Computed values

* rhombohedral MoTiC2 (R3m, rhombohedral), (01-12) facet: DFT (r2SCAN) specific surface energy 2.92 J m⁻²